Computed values

1. lenaite (silver iron sulfide): r2SCAN largest atomic magnetic moment 3.39 μ_B, saturation magnetization 0.00 T, energy gain of the FM state over the most stable alternative spin configuration -484 meV per magnetic atom
2. YMnSi (P4/nmm): PBEsol shear modulus μ 53 GPa, E 133 GPa
3. Ti6In2O (C2/m): r2SCAN degree of elongation of the equilibrium particle shape 1.11, flatness of the equilibrium crystal shape 1.003, fractional area of the dominant set of symmetry-equivalent faces on the Wulff polyhedron 23 %, ⟨γ⟩_Wulff 1.67 J/m², E$_{form}$ (5 nm NP) -0.621 eV/atom, sphericity of the Wulff shape 0.92
4. ilmenite-type manganese titanate: r²SCAN+U+rVV10 net magnetic moment μ 0.00 μ_B/atom
5. triclinic FeRhSb$_4$ (iron rhodium antimonide) (P$\bar{1}$, no. 2): r2SCAN shear modulus μ 58 GPa, E 139 GPa
6. tetragonal Pd$_5$HgSb (palladium mercury antimonide) (P4/mmm, no. 123), (102)-oriented surface: r2SCAN workfunction 4.62 eV
7. tetragonal CaZn$_2$AlSi (calcium zinc aluminum silicide) (I4mm, no. 107), (112)-oriented surface: r2SCAN non-dissociative CH$_4$ adsorption energy with the r2SCAN functional -0.11 eV
8. monoclinic Nb$_2$Cr$_2$C$_3$ (niobium chromium carbide) (C2/m, no. 12), (31$\bar{1}$)-oriented surface, no spin: PBEsol surface energy σ 2.17 J/m²
9. tetragonal W-Mo compound W$_4$Mo (I4/m, no. 87), face: (3 1 2): r2SCAN contribution of {312} to the surface area of the equilibrium crystal shape (ECS) 17 %
10. cubic Li-Pb compound Li$_3$Pb (Fm$\bar{3}$m, no. 225), (100)-oriented surface: r2SCAN surface energy σ 0.72 J/m²
11. Nb3Si (I-4): a learned potential, on slabs that it relaxed and DFT didn't area-weighted surface energy of the Wulff shape (MLIP-relaxed slabs, no DFT relaxation) 2.764 J/m², Wulff area fraction of the main facet family from slabs relaxed with a machine-learning potential but not with DFT 13 %, Wulff shape flatness (MLIP-relaxed slabs, no DFT relaxation) 1, equilibrium crystal shape (ECS) elongation from MLFF-relaxed slabs without DFT relaxation 1.02, Wulff particle sphericity Ψ (surface slabs relaxed by a machine-learning force field, not DFT) 0.98
12. TlBiO3 (R-3): HSE06 calculated band gap E$_g$ 2.05 eV
13. cinnabar (mercury sulfide), Bi at the S position (BiS): r²SCAN+rVV10, against HSE06's band edges donor transition level below the conduction band minimum 1.61 eV, energy of the defect's acceptor level (E$_{VBM}$ = 0) 1.29 eV, energy separation between the deepest defect level and the nearest band edge 0.92 eV
14. rhombohedral Sc$_4$Sb$_3$S (R$\bar{3}$m, no. 166), (01$\bar{1}$8)-oriented surface: r²SCAN+rVV10 surface energy σ 0.71 J/m²
15. orthorhombic gadolinium orthogallate (Pnma, no. 62), (001)-oriented surface: r2SCAN surface energy σ 1.49 J/m²
16. MgZn3O4 (Pmc21): HSE06 net magnetic moment μ 0.00 μ_B/atom
17. tetragonal Li$_2$CaSnO$_4$ (lithium calcium tin oxide) (I$\bar{4}$2m, no. 121): r2SCAN net magnetic moment μ 0.00 μ_B/atom
18. cubic Rh-Au-Be compound RhAuBe$_2$ (Fm$\bar{3}$m, no. 225), (100)-oriented surface: r2SCAN workfunction 4.51 eV
19. CaFe2O4-type BaHo$_2$O$_4$: a search for surface states (r²SCAN) (remark: may differ on a face or cut of like energy; 4f levels left out) calculated band gap of the surface at the semilocal level 3.23 eV
20. trigonal Ba$_9$Ca$_{17}$ScO$_{27}$ (barium calcium scandium oxide) (P3m1, no. 156): r²SCAN0 E$_{form}$ -2.98 eV/atom
21. triclinic BiSc$_{16}$In$_{15}$S$_{48}$ (bismuth scandium indium sulfide) (P1, no. 1): HSE06+D3 atomic volume 22.3 Å3/atom
22. NiAs-type niobium monosulfide: r²SCAN+rVV10 shear modulus μ 106 GPa, E 268 GPa
23. tetragonal Ti-Nb compound TiNb$_7$ (I4/mmm, no. 139), (116)-oriented surface: PBEsol surface energy σ 2.36 J/m²
24. LaMnSbO6 (P312): r²SCAN+U volumetric mass density 5.74 g/cm³, energy above the convex hull of competing phases -44 meV atom⁻¹
25. orthorhombic ZnSnAsP (I2$_1$2$_1$2$_1$, no. 24), (001)-oriented surface: the study of adsorption in HSE06+D4 (starting from r²SCAN's structures) CO adsorption energy (HSE06+D4) -0.38 eV
26. orthorhombic ScZr$_2$N$_3$ (scandium zirconium nitride) (Immm, no. 71): r2SCAN atomic volume 11.8 Å3/atom
27. monoclinic Ti$_2$CuSi$_2$ (titanium copper silicide) (C2/m, no. 12), (311)-oriented surface: r2SCAN workfunction 4.19 eV
28. tetragonal ScAl$_2$Ge (scandium aluminum germanide) (P4/mmm, no. 123): r²SCAN+rVV10 compression modulus 89 GPa
29. orthorhombic ScPtSi$_2$ (scandium platinum silicide) (Pnma, no. 62), (101)-oriented surface: r2SCAN surface energy σ 1.46 J/m²
30. triclinic Ga$_{27}$As$_{26}$N (P1, no. 1): r2SCAN shear modulus μ 49 GPa, E 120 GPa
31. hR24-tungsten triboride, (10$\bar{1}$1)-oriented surface: r2SCAN E$_{ads}$(H) from r2SCAN -1.39 eV, *OH adsorption energy ΔE from r2SCAN -1.89 eV, E$_{ads}$(H) − E$_{ads}$(OH) (r²SCAN) 0.50 eV
32. monoclinic Ba$_2$Hf$_3$S$_8$ (barium hafnium sulfide) (C2/m, no. 12): r²SCAN+rVV10 compression modulus 55 GPa